1. single Mo adatom on Cu(100) with Ni in a quarter of its top layer: transition-state theory on r2SCAN+rVV10 (remark: not checked against measurements; a lower route may have been missed; functionals disagree on its spin; the added element's arrangement is assumed) single-path hopping rate in the most favourable direction at 25 °C 2.9 s⁻¹, single-path hopping rate in the most favourable direction at 100 °C 750 s⁻¹, single-path hopping rate in the most favourable direction at 250 °C 430000 s⁻¹, single-path hopping rate in the most favourable direction at 400 °C 1.4e+07 s⁻¹
2. isolated Ge adatom on Ru(0001): transition-state theory on PBEsol with r2SCAN+rVV10's prefactor (remark: the same calculation in r2SCAN+rVV10 missed its lab check on barriers) single-path hopping rate in the most favourable direction at 25 °C 4.6e+08 s⁻¹, single-path hopping rate in the most favourable direction at 100 °C 2.7e+09 s⁻¹, single-path hopping rate in the most favourable direction at 250 °C 2e+10 s⁻¹, single-path hopping rate in the most favourable direction at 400 °C 6.1e+10 s⁻¹